| Compound | System | Functional | Remark | Result |
|---|---|---|---|---|
| low-density amorphous InGaZnO₄ (5.53 g/cm³) | O atom (bonded to 1 In, 1 Ga and 2 Zn; 2.87 Å from the defect) at an O vacancy (charge 0; the missing O was bonded to 1 Ga and 3 Zn; nearest metals Zn at 1.7 Å, Ga at 1.8 Å, Zn at 2.2 Å, Zn at 3.3 Å and Zn at 3.5 Å) | r²SCAN | such values missed their lab check; a learned potential made the glass | oxygen-17 quadrupolar coupling C_Q 2.18 MHz; electric field gradient asymmetry parameter 0.62 |
| amorphous oxide with a metal composition of In:Ga:Zn = 1:2:1 | O atom (bonded to 1 In, 1 Ga and 2 Zn; 3.09 Å from the defect) at interstitial H (charge -1; as H on metal; nearest metals Ga at 1.6 Å, Zn at 2.1 Å, Ga at 2.7 Å, Ga at 3.1 Å and Ga at 3.2 Å) | r²SCAN | such values missed their lab check; a learned potential made the glass; usually not the lowest form at this charge; includes a lasting rearrangement of the glass | oxygen-17 quadrupolar coupling C_Q -1.88 MHz; electric field gradient asymmetry parameter 0.81 |
| amorphous In-Ga oxide (In:Ga = 1:1) | O atom (bonded to 1 In and 2 Ga; 3.66 Å from the defect) at interstitial H (charge +1; as a hydroxyl; nearest metals In at 2.6 Å, In at 2.7 Å, Ga at 2.8 Å, In at 2.8 Å and Ga at 2.9 Å) | HSE06 on r2SCAN geometries | such values missed their lab check; a learned potential made the glass | oxygen-17 quadrupolar coupling C_Q 6.11 MHz |
| amorphous In-Ga-Zn oxide (In:Ga:Zn = 4:1:1) | O atom (bonded to 3 In; 2.96 Å from the defect) at an O vacancy holding two H (charge 0; as two H on metals; the missing O was bonded to 3 In and 1 Zn; nearest metals In at 2.1 Å, In at 2.1 Å, In at 2.1 Å, In at 3.3 Å and In at 3.8 Å) | r²SCAN | such values missed their lab check; a learned potential made the glass; includes a lasting rearrangement of the glass | oxygen-17 quadrupolar coupling C_Q 4.36 MHz; electric field gradient asymmetry parameter 0.42 |
| amorphous oxide with a metal composition of In:Ga:Zn = 1:3:6 | O atom (bonded to 2 In and 2 Zn; 3.04 Å from the defect) at an O vacancy (charge 0; the missing O was bonded to 4 Zn; nearest metals Zn at 1.6 Å, Zn at 1.7 Å, Zn at 1.8 Å, Zn at 1.9 Å and Zn at 2.7 Å) | LAK on r2SCAN geometries | such values missed their lab check; a learned potential made the glass | oxygen-17 quadrupolar coupling C_Q 1.54 MHz |
| amorphous oxide with a metal composition of In:Ga:Zn = 1:1:2 | O atom (bonded to 1 In and 3 Zn at 1.85 to 2.24 Å), defect-free, quenched sample 1 | LAK on r2SCAN geometries | such values missed their lab check; a learned potential made the glass; the sign means little, as η is near 1 | oxygen-17 quadrupolar coupling C_Q -2.39 MHz |
| amorphous oxide of In and Zn in the atomic ratio 1:1 | O atom (bonded to 3 In at 2.01 to 2.12 Å), defect-free, quenched sample 4 | LAK on r2SCAN geometries | such values missed their lab check; a learned potential made the glass | oxygen-17 quadrupolar coupling C_Q 4.40 MHz |
| amorphous oxide of In and Ga in the atomic ratio 1:2 | O atom (bonded to 2 In and 1 Ga at 1.86 to 2.11 Å), defect-free, quenched sample 1 | HSE06 on r2SCAN geometries | such values missed their lab check; a learned potential made the glass | oxygen-17 quadrupolar coupling C_Q 5.13 MHz |
| amorphous oxide of In and Zn in the atomic ratio 1:3 | O atom (bonded to 2 In and 2 Zn; 3.36 Å from the defect) at an O vacancy (charge +2; the missing O was bonded to 2 In and 2 Zn; nearest metals In at 1.6 Å, Zn at 2.8 Å, In at 2.8 Å, Zn at 3.2 Å and Zn at 3.2 Å) | LAK on r2SCAN geometries | such values missed their lab check; a learned potential made the glass; includes a lasting rearrangement of the glass | oxygen-17 quadrupolar coupling C_Q -2.31 MHz |
| amorphous In-Ga-Zn oxide (In:Ga:Zn = 1:3:2) | O atom (bonded to 4 Zn; 3.94 Å from the defect) at an O vacancy holding two H (charge +2; as one H on metal and a hydroxyl; the missing O was bonded to 2 Ga and 1 Zn; nearest metals Ga at 1.9 Å, Ga at 2.0 Å, Zn at 2.9 Å, Ga at 3.3 Å and Ga at 3.3 Å) | LAK on r2SCAN geometries | such values missed their lab check; a learned potential made the glass | oxygen-17 quadrupolar coupling C_Q -1.28 MHz |
| amorphous In-Ga-Zn oxide (In:Ga:Zn = 2:1:2) | O atom (bonded to 2 In and 2 Zn; 3.01 Å from the defect) at interstitial H (charge -1; as H on metal; nearest metals Zn at 1.6 Å, In at 2.0 Å, Zn at 2.8 Å, Zn at 3.5 Å and Zn at 3.6 Å) | HSE06 on r2SCAN geometries | such values missed their lab check; a learned potential made the glass; usually not the lowest form at this charge | oxygen-17 quadrupolar coupling C_Q 3.14 MHz |
| Ga₂O₃ with an amorphous structure | O atom (bonded to 3 Ga; 3.43 Å from the defect) at an O vacancy (charge 0; the missing O was bonded to 2 Ga; nearest metals Ga at 1.3 Å, Ga at 1.6 Å, Ga at 3.0 Å, Ga at 3.5 Å and Ga at 3.7 Å) | r²SCAN | such values missed their lab check; a learned potential made the glass; includes a lasting rearrangement of the glass; the sign means little, as η is near 1 | oxygen-17 quadrupolar coupling C_Q -4.55 MHz; electric field gradient asymmetry parameter 0.98 |
| amorphous oxide of In and Ga in the atomic ratio 2:1 | O atom (bonded to 4 In; 3.52 Å from the defect) at an O vacancy (charge +2; the missing O was bonded to 3 In and 1 Ga; nearest metals Ga at 2.1 Å, In at 2.2 Å, In at 2.6 Å, In at 2.6 Å and Ga at 3.3 Å) | r²SCAN | such values missed their lab check; a learned potential made the glass | oxygen-17 quadrupolar coupling C_Q 2.88 MHz; electric field gradient asymmetry parameter 0.12 |
| amorphous Ga-Zn oxide (Ga:Zn = 1:5) | O atom (bonded to 1 Ga and 2 Zn; 3.85 Å from the defect) at interstitial H (charge +1; as a hydroxyl; nearest metals Ga at 2.3 Å, Zn at 2.6 Å, Ga at 2.7 Å, Zn at 2.9 Å and Zn at 3.1 Å) | r²SCAN | such values missed their lab check; a learned potential made the glass | oxygen-17 quadrupolar coupling C_Q 5.50 MHz; electric field gradient asymmetry parameter 0.40 |
| amorphous oxide of Ga and Zn in the atomic ratio 2:1 | O atom (bonded to 2 Ga and 1 Zn; 2.86 Å from the defect) at interstitial H (charge -1; as H on metal; nearest metals Ga at 1.6 Å, Ga at 1.9 Å, Ga at 2.6 Å, Zn at 2.7 Å and Zn at 3.2 Å) | LAK on r2SCAN geometries | such values missed their lab check; a learned potential made the glass; usually not the lowest form at this charge | oxygen-17 quadrupolar coupling C_Q 2.91 MHz |
| amorphous oxide with a metal composition of In:Ga:Zn = 1:1:4 | O atom (bonded to 1 In, 1 Ga and 1 Zn; 3.02 Å from the defect) at an O vacancy holding one H (charge +1; as H on metal; the missing O was bonded to 2 Ga and 1 Zn; nearest metals Zn at 1.9 Å, Ga at 1.9 Å, Ga at 1.9 Å, Ga at 3.2 Å and Ga at 3.4 Å) | HSE06 on r2SCAN geometries | such values missed their lab check; a learned potential made the glass | oxygen-17 quadrupolar coupling C_Q -4.46 MHz |
| amorphous oxide of Ga and Zn in the atomic ratio 1:2 | O atom (bonded to 1 Ga and 3 Zn; 3.66 Å from the defect) at an O vacancy holding one H (charge -1; as H on metal; the missing O was bonded to 4 Zn; nearest metals Zn at 1.6 Å, Zn at 1.8 Å, Zn at 1.9 Å, Zn at 2.1 Å and Zn at 2.9 Å) | r²SCAN | such values missed their lab check; a learned potential made the glass; it may ionize in a larger cell; metals trap two of the electrons, and in HSE06 such forms are almost never as stable as charge +1 | oxygen-17 quadrupolar coupling C_Q -3.84 MHz; electric field gradient asymmetry parameter 0.24 |
| amorphous oxide with a metal composition of In:Ga:Zn = 2:3:1 | O atom (bonded to 1 In and 2 Ga; 2.55 Å from the defect) at interstitial H (charge -1; as a hydroxyl; nearest metals Ga at 2.4 Å, In at 2.6 Å, Ga at 2.6 Å, In at 3.0 Å and Zn at 3.1 Å) | HSE06 on r2SCAN geometries | such values missed their lab check; a learned potential made the glass; metals trap two of the electrons, and in HSE06 such forms are almost never as stable as charge +1 | oxygen-17 quadrupolar coupling C_Q 5.57 MHz |
| amorphous In-Ga-Zn oxide (In:Ga:Zn = 1:4:1) | O atom (bonded to 3 Ga and 1 Zn; 3.48 Å from the defect) at an O vacancy holding one H (charge -1; as H on metal; the missing O was bonded to 1 In and 2 Ga; nearest metals Ga at 1.5 Å, In at 1.6 Å, Ga at 2.3 Å, Ga at 3.3 Å and Zn at 3.6 Å) | HSE06 on r2SCAN geometries | such values missed their lab check; a learned potential made the glass; metals trap two of the electrons, and in HSE06 such forms are almost never as stable as charge +1 | oxygen-17 quadrupolar coupling C_Q 3.87 MHz |
| amorphous oxide with a metal composition of In:Ga:Zn = 5:1:3 | O atom (bonded to 1 In, 2 Ga and 1 Zn; 3.63 Å from the defect) at interstitial H (charge -1; as a hydroxyl; nearest metals Zn at 2.4 Å, Zn at 2.4 Å, In at 2.7 Å, In at 2.7 Å and Ga at 2.7 Å) | HSE06 on r2SCAN geometries | such values missed their lab check; a learned potential made the glass; it may ionize in a larger cell; metals trap two of the electrons, and in HSE06 such forms are almost never as stable as charge +1 | oxygen-17 quadrupolar coupling C_Q 3.40 MHz |
| amorphous oxide with a metal composition of In:Ga:Zn = 2:2:1 | O atom (bonded to 4 In at 2.12 to 2.26 Å), defect-free, quenched sample 2 | HSE06 on r2SCAN geometries | such values missed their lab check; a learned potential made the glass | oxygen-17 quadrupolar coupling C_Q -3.16 MHz |
| amorphous In-Ga-Zn oxide (In:Ga:Zn = 10:1:1) | O atom (bonded to 2 In and 1 Ga; 2.78 Å from the defect) at an O vacancy holding one H (charge -1; as H on metal; the missing O was bonded to 3 In; nearest metals In at 2.1 Å, In at 2.1 Å, In at 3.1 Å, In at 3.6 Å and Ga at 3.7 Å) | LAK on r2SCAN geometries | such values missed their lab check; a learned potential made the glass; it may ionize in a larger cell; metals trap two of the electrons, and in HSE06 such forms are almost never as stable as charge +1; includes a lasting rearrangement of the glass | oxygen-17 quadrupolar coupling C_Q 5.23 MHz |
| amorphous oxide with a metal composition of In:Ga:Zn = 2:1:1 | O atom (bonded to 2 In and 2 Zn; 3.26 Å from the defect) at interstitial H (charge +1; as a hydroxyl; nearest metals Zn at 2.3 Å, Ga at 2.4 Å, Zn at 2.9 Å, Zn at 3.0 Å and In at 3.0 Å) | LAK on r2SCAN geometries | such values missed their lab check; a learned potential made the glass; the structure isn't a minimum in HSE06 | oxygen-17 quadrupolar coupling C_Q -1.03 MHz |
| amorphous oxide with a metal composition of In:Ga:Zn = 5:1:6 | O atom (bonded to 1 In and 3 Zn; 3.08 Å from the defect) at an O vacancy holding one H (charge -1; as H on metal; the missing O was bonded to 2 In and 2 Zn; nearest metals Zn at 1.8 Å, In at 2.0 Å, Zn at 2.3 Å, In at 2.7 Å and In at 3.7 Å) | r²SCAN | such values missed their lab check; a learned potential made the glass; it may ionize in a larger cell; metals trap two of the electrons, and in HSE06 such forms are almost never as stable as charge +1 | oxygen-17 quadrupolar coupling C_Q -1.52 MHz; electric field gradient asymmetry parameter 0.32 |
| amorphous oxide of In and Zn in the atomic ratio 5:1 | O atom (bonded to 3 In and 1 Zn at 2.08 to 2.27 Å), defect-free, quenched sample 2 | r2SCAN with semicore states | such values missed their lab check; a learned potential made the glass | oxygen-17 quadrupolar coupling C_Q -2.03 MHz |